Ru₃Ti on top of amorphous ZrO₂ / DFT (r2SCAN) (remark: a learned potential made the glass) / separated-electrode WF: 4.05 eV / work of separation W_sep without relaxation: 2.81 J/m2
ordered Mg₁.₅Zn₁.₅InNS₃ [Pca2₁] / DFT (r2SCAN) / shear modulus: 31 GPa / Young's modulus: 84 GPa
Fm3̄m BaO(100) deposited on I4/mmm Na₂HgO₂(001) / r2SCAN+rVV10 with HSE06 band edges / ΔE_v (BaO relative to Na₂HgO₂): 1.20 eV / ΔE_c (BaO relative to Na₂HgO₂): 1.64 eV
Immm V3B4(001) on P42/mnm SnO2(110) / r2SCAN+rVV10 / minimum distance across the interface d_min: 1.81 angstrom / dipole-induced potential shift at the interface: -1.71 eV
ordered ZnSn₀.₅Ge₀.₅N₂ [Pmn2₁] / hybrid DFT (HSE06) / theoretical band gap E_g: 1.9 eV
Imma Zn₂SnO₄(101) [spinel (111)] with a R3̄m RbSmO₂(0001) overlayer / r2SCAN+rVV10 / separation work: 1.24 J/m2 / minimum distance across the interface d_min: 1.83 angstrom / dipole-induced potential shift at the interface: -2.61 eV
Pm-3m BaZrO3(110) on R-3m KErS2(10-14) / r2SCAN+rVV10 with HSE06 band edges (remark: 4f levels left out) / ΔE_v (BaZrO₃ relative to KErS₂): -1.86 eV / ΔE_c (BaZrO₃ relative to KErS₂): -0.384 eV
Ni(001) on an Al₂O₃(011̄2) (corundum structure) substrate / r2SCAN+rVV10 with HSE06 band edges / φ_Bn: 4.18 eV [expt.: Ni on Al2O3: Schottky barrier for electrons 3.5 eV (approximate, MOCVD film on GaN, reverse bias -1 V, thermal I-V activation energy)]
In₀.₁₂₅Ga₀.₈₇₅As₀.₆₂₅Sb₀.₃₇₅–In₀.₀₆₂₅Al₀.₅₆₂₅Ga₀.₃₇₅As₀.₃₇₅Sb₀.₆₂₅ heterointerface on a (001) InP substrate / HSE06 + spin-orbit coupling / ΔE_c (In₀.₀₆₂₅Al₀.₅₆₂₅Ga₀.₃₇₅As₀.₃₇₅Sb₀.₆₂₅ relative to In₀.₁₂₅Ga₀.₈₇₅As₀.₆₂₅Sb₀.₃₇₅): 0.688 eV / ΔE_v (In₀.₁₂₅Ga₀.₈₇₅As₀.₆₂₅Sb₀.₃₇₅ relative to In₀.₀₆₂₅Al₀.₅₆₂₅Ga₀.₃₇₅As₀.₃₇₅Sb₀.₆₂₅): 0.0582 eV / theoretical energy gap of In₀.₁₂₅Ga₀.₈₇₅As₀.₆₂₅Sb₀.₃₇₅: 0.596 eV / theoretical energy gap of In₀.₀₆₂₅Al₀.₅₆₂₅Ga₀.₃₇₅As₀.₃₇₅Sb₀.₆₂₅: 1.34 eV
CaSnO₃–BiGa₀.₅In₀.₅O₃ heterointerface on a (001) SrHf₀.₂₅Ti₀.₇₅O₃ substrate / a dielectric-dependent hybrid + spin-orbit coupling / ΔE_v (CaSnO₃ relative to BiGa₀.₅In₀.₅O₃): -1.68 eV / theoretical energy gap of CaSnO₃: 5.00 eV / theoretical energy gap of BiGa₀.₅In₀.₅O₃: 3.55 eV
Ca3MgHf3ZrO12 [P1], (001) surface / DFT (r2SCAN) / surface energy σ: 1.2 J/m2
P6₃/mmc Ti(101̄0) with a Fm3̄m Pd(111) overlayer / r2SCAN+rVV10 / separation work: 5.52 J/m2 / minimum distance across the interface d_min: 2.46 angstrom / contact potential difference (CPD): 1.30 eV
I4̄2d CuInTe₂(001) with a F4̄3m ZnTe(100) overlayer, fit 2 / r2SCAN+rVV10 / separation work: 1.60 J/m2 / minimum distance across the interface d_min: 2.57 angstrom / dipole-induced potential shift at the interface: 0.0660 eV
GaAs0.5625Sb0.4375/In0.0625Al0.9375As on GaAs(001) / HSE06 + spin-orbit coupling / ΔE_c (In₀.₀₆₂₅Al₀.₉₃₇₅As relative to GaAs₀.₅₆₂₅Sb₀.₄₃₇₅): -0.0597 eV / ΔE_v (GaAs₀.₅₆₂₅Sb₀.₄₃₇₅ relative to In₀.₀₆₂₅Al₀.₉₃₇₅As): 1.12 eV / theoretical energy gap of GaAs₀.₅₆₂₅Sb₀.₄₃₇₅: 0.866 eV / theoretical energy gap of In₀.₀₆₂₅Al₀.₉₃₇₅As: 1.92 eV
P2₁/c As₂Se₃(010) with an I4/mmm In(101) overlayer / r2SCAN+rVV10 (remark: this method failed a lab check: work of separation) / separation work: 0.453 J/m2
Fm3̄m HfO₂(110) with a Fd3̄m ZnRh₂O₄(110) overlayer / r2SCAN+rVV10 / separation work: 2.85 J/m2 / minimum distance across the interface d_min: 1.94 angstrom / dipole-induced potential shift at the interface: 1.40 eV
Pnma GeS(100) deposited on C2/c CaAl₄O₇(100) / r2SCAN+rVV10 with HSE06 band edges / ΔE_v (GeS relative to CaAl₄O₇): 3.34 eV / ΔE_c (GeS relative to CaAl₄O₇): -0.855 eV
R3̄m CuAlO₂(011̄2) contacted by Fm3̄m Ag(100) / r2SCAN+rVV10 with HSE06 band edges (remark: this method failed a lab check: a barrier's change between two metals on one substrate) / φ_Bn: 1.36 eV / φ_Bp: 2.14 eV
Re(0001) on Ga2O3(010) (β-gallia structure) / r2SCAN+rVV10 with HSE06 band edges / φ_Bn: 1.12 eV
ZnCdSe (Zn fraction 0.3125)–MgSeTe (Te fraction 0.4375) heterointerface on a (001) Zn₀.₃₇₅Cd₀.₆₂₅Se substrate / HSE06 + spin-orbit coupling / ΔE_c (MgSe₀.₅₆₂₅Te₀.₄₃₇₅ relative to Zn₀.₃₁₂₅Cd₀.₆₈₇₅Se): 1.23 eV / ΔE_v (Zn₀.₃₁₂₅Cd₀.₆₈₇₅Se relative to MgSe₀.₅₆₂₅Te₀.₄₃₇₅): -0.128 eV / theoretical energy gap of Zn₀.₃₁₂₅Cd₀.₆₈₇₅Se: 1.57 eV / theoretical energy gap of MgSe₀.₅₆₂₅Te₀.₄₃₇₅: 2.67 eV
monolayer MoSTe stacked on monolayer PtTeSe / r2SCAN+rVV10 with HSE06 band edges (remark: unreliable, as it has next to no gap; this method failed a lab check: barrier for holes) / ΔE_v (PtTeSe relative to MoSTe): -0.671 eV
Fm3̄m SrCl₂(111) deposited on P6₃/mmc MoS₂(0001), fit 2 / r2SCAN+rVV10 with HSE06 band edges / ΔE_v (SrCl₂ relative to MoS₂): -2.50 eV / ΔE_c (SrCl₂ relative to MoS₂): 2.70 eV
monolayer PtTe₂ stacked on monolayer PtSSe / r2SCAN+rVV10 / binding energy per unit area: 14.6 meV Å⁻² / vertical distance between the layers: 3.62 angstrom / interface dipole (ID): -0.0537 eV
Cr₄ZnSe₃S (112̄0) surface [P3̄1m] / DFT (r2SCAN) / electron work function: 5.1 eV